Simulation summary

TiRuC [P-62m, No. 189] / BLYP (remark: doubtful: it includes the strain energy of another functional's geometry) / formation energy: -0.26 eV per atom
Rb2LiFe3F12 [C2/m] / PBE+U / formation energy: -2.85 eV per atom
SiGe3 [P63mc] / DFT-r2SCAN (remark: doubtful: it includes the strain energy of another functional's geometry) / formation energy: 0.02 eV per atom
Ga3AlN2Sb2 [Cmm2, No. 35] / PET-MAD-S 1.6 (machine-learned potential) / formation energy: -0.09 eV per atom
AlBNP [P3m1, No. 156] / optB88-vdW (remark: doubtful: it includes the strain energy of another functional's geometry) / formation energy: -0.42 eV per atom
Cd5Se4Te [I-4m2, No. 119] / DFT-PBEsol / formation energy: -0.52 eV per atom
CoNiCu2 [P4mm, No. 99] / RPBE (remark: doubtful: it includes the strain energy of another functional's geometry) / formation energy: 0.10 eV per atom
Al6PAs5 [P3m1, No. 156] / DFT (LDA) / formation energy: -0.49 eV per atom